Calculated properties

At the r2SCAN+D4 level, Si₂S₃Se (space group Cm) shows a theoretical widest gap in the density of states around EF of 2.860 eV and a theoretical E_LUMO − E_HOMO of 2.860 eV.

At the HSE06 hybrid DFT level, the neutral point defect Va_Ba in Sn₂BaO₃ (space group Pnna) (supercell of 24 atoms) shows a theoretical widest gap in the density of states around EF of 1.441 eV and a theoretical E_LUMO − E_HOMO of 0.000 eV.

At the BEEF-vdW level, AgBSe₂ (space group P1) shows a theoretical widest gap in the density of states around EF of 0.946 eV and a theoretical E_LUMO − E_HOMO of 0.946 eV.

According to HSE06 hybrid DFT, the point defect Hf_Pb (site 1 of 2) in red lead (Pb₃O₄) (space group Pbam) (sublattice concentration 1/12) has a theoretical widest gap in the density of states around EF of 1.940 eV and a theoretical E_LUMO − E_HOMO of 1.940 eV. Experimentally, undoped Pb3O4 (red lead, P42/mbc) has a band gap of 2.14 eV.

At the mBEEF level, the point defect Cu_Mn in manganese selenide (MnSe) (space group I4̄m2) (sublattice concentration 1/16) shows a theoretical widest gap in the density of states around EF of 1.852 eV and a theoretical E_LUMO − E_HOMO of 0.078 eV. Measurements on undoped MnSe (NaCl type, Fm-3m) find a band gap of 2.5 eV.

According to HISS, CdNaSb (space group P4/nmm) has a theoretical widest gap in the density of states around EF of 0.942 eV and a theoretical E_LUMO − E_HOMO of 0.942 eV.

At the TPSSh level, the point defect S_Se (site 1 of 4) in Ga₂Zn₃Se₆ (space group R3) (sublattice concentration 1/18) shows a theoretical widest gap in the density of states around EF of 2.083 eV and a theoretical E_LUMO − E_HOMO of 2.083 eV.

According to HSE06 hybrid DFT, LiSO3F (space group C2/m) has a theoretical widest gap in the density of states around EF of 8.157 eV and a theoretical E_LUMO − E_HOMO of 8.157 eV.

At the DD-r2SCANH level, Pb6SSe2Te3 (space group P3m1) shows a theoretical widest gap in the density of states around EF of 0.894 eV and a theoretical E_LUMO − E_HOMO of 0.894 eV.

According to M11, Ag₃PSe₄ (space group Pmn2₁) has a theoretical widest gap in the density of states around EF of 5.906 eV and a theoretical E_LUMO − E_HOMO of 5.906 eV.

At the HSE06 hybrid DFT level, β-strontium cyanamide shows a theoretical widest gap in the density of states around EF of 4.393 eV and a theoretical E_LUMO − E_HOMO of 4.393 eV.

According to r2SCAN meta-GGA, the point defect Nb_Ti in TiHf₂SiC₄ (space group P3m1) (sublattice concentration 1/4) has a theoretical widest gap in the density of states around EF of 1.093 eV and a theoretical E_LUMO − E_HOMO of 0.000 eV.